K₂SrBe₂F₈ in R-3m, Ga(Be) center, 1 in every 8 substituted by r2SCAN+D3(BJ) → cell spin magnetic moment 1 Bohr magnetons
Pb2Ti4O9F2 in C2/m, neutral Ti vacancy (next to 1 F and 5 O), 34-atom cell by PBEsol → cell spin magnetic moment 0.014 Bohr magnetons, largest atomic spin magnetic moment 0.635 Bohr magnetons
Ba₂AuN in R-3m, Ge(N) center, 1 in every 13 substituted by r²SCAN → cell spin magnetic moment 1 Bohr magnetons, largest atomic spin magnetic moment 0.461 Bohr magnetons
BaTa₂O₆ in P4/mmm, V(O) (q = 0) center (4-fold site), 36 atoms/cell by PBEsol (remark: doubtful: the moment doesn't fit the electron count, so bands are partly filled on this k-mesh) → cell spin magnetic moment 1.304 Bohr magnetons, largest atomic spin magnetic moment 0.109 Bohr magnetons
Cs2AcLaS4 in P2/m, neutral Ac vacancy, 32-atom cell by PBEsol+SOC → cell spin magnetic moment 2.942 Bohr magnetons, largest atomic spin magnetic moment 0.257 Bohr magnetons, highest atom-resolved orbital moment m_L in absolute value 0.011 Bohr magnetons
TiPtSi in Pnma, Liᵢ (q = 0) center, 24 atoms/cell by LDA (remark: doubtful) → cell spin magnetic moment 0.215 Bohr magnetons, largest atomic spin magnetic moment 0.039 Bohr magnetons
NaInGe₂O₆ in C2/c, N(O) center (2-fold site), 1 in every 24 substituted by PBEsol → cell spin magnetic moment 1 Bohr magnetons
Ag2WSe4, Nb substituting for W in a sheet, 1 in 4 by HSE06 (remark: doubtful) → cell spin magnetic moment 1 Bohr magnetons
double perovskite Sr₂AlNbO₆, Ge(Al) center, 1 in every 4 substituted by r²SCAN (remark: doubtful) → cell spin magnetic moment 0.333 Bohr magnetons, largest atomic spin magnetic moment 0.098 Bohr magnetons
NbOsSb in F-43m, neutral Os-on-Sb antisite, 24-atom cell by LAK → cell spin magnetic moment 1.084 Bohr magnetons, largest atomic spin magnetic moment 0.721 Bohr magnetons
TlSe-type InGaTe₂, Co(In) center, 1 in every 8 substituted by PBEsol (remark: doubtful: the run may have ended in a false, metastable or unconverged electronic or spin state) → cell spin magnetic moment 2.006 Bohr magnetons, largest atomic spin magnetic moment 2.061 Bohr magnetons
CaGa4O7 in C2/c, C substituting for O (site 2 of 4), 3.57% C by mBEEF → cell spin magnetic moment 2 Bohr magnetons, largest atomic spin magnetic moment 0.850 Bohr magnetons
scheelite-type RbReO₄, W(Re) center, 1 in every 8 substituted by HLE16 → cell spin magnetic moment 1.019 Bohr magnetons, largest atomic spin magnetic moment 0.310 Bohr magnetons
greenockite (CdS), Ti(Cd) center, Ti doping level: 5.56% by r²SCAN (remark: doubtful: the moment doesn't fit the electron count, so bands are partly filled on this k-mesh) → cell spin magnetic moment 1.75 Bohr magnetons, largest atomic spin magnetic moment 1.355 Bohr magnetons
Ta5Mo4Fe in P4/mmm, neutral Fe vacancy, 40-atom cell by SOGGA (remark: doubtful) → cell spin magnetic moment 0.806 Bohr magnetons
Ag₂HgSnSe₂Te₂ in C2, Mn(Ag) center, 1 in every 8 substituted by r2SCAN+rVV10 (remark: doubtful: the moment doesn't fit the electron count, so bands are partly filled on this k-mesh) → cell spin magnetic moment 4.631 Bohr magnetons, largest atomic spin magnetic moment 4.386 Bohr magnetons
GaAl₄P₄As in I-4, Ga(P) (q = 0) center, 40 atoms/cell by WC → cell spin magnetic moment 2 Bohr magnetons, largest atomic spin magnetic moment 0.243 Bohr magnetons
CaCu₂O₂ in I4₁/amd, Co(Cu) center, Co doping level: 12.5% by r²SCAN → cell spin magnetic moment 2 Bohr magnetons, largest atomic spin magnetic moment 1.893 Bohr magnetons
K₄BeP₂ in R-3m, Ge(P) center, 1 in every 14 substituted by PBEsol → cell spin magnetic moment 1 Bohr magnetons, largest atomic spin magnetic moment 0.148 Bohr magnetons
AgCrTiS4 in I212121, Sb substituting for Ti, 1 in 4 by mBEEF (remark: doubtful) → cell spin magnetic moment 11 Bohr magnetons
BaInVF₆ in P3m1, Baᵢ (q = 0) center, 27 atoms/cell by WC → cell spin magnetic moment 8 Bohr magnetons, largest atomic spin magnetic moment 2.416 Bohr magnetons
SrH₂PbO₂Br₂ in Cm, N(O) center (2-fold site), 1 in every 16 substituted by MS0 → cell spin magnetic moment 1 Bohr magnetons, largest atomic spin magnetic moment 0.548 Bohr magnetons
Ba2SiSSe3 in P21/m, P substituting for Se (site 1 of 2), 16.7% P by PBEsol+D3(BJ) → cell spin magnetic moment 1 Bohr magnetons, largest atomic spin magnetic moment 0.619 Bohr magnetons
Mg₃Cd₄S₆Se in Cm, Bi(S) center (site 2 of 6), 1 in every 12 substituted by LDA → cell spin magnetic moment 1 Bohr magnetons, largest atomic spin magnetic moment 0.556 Bohr magnetons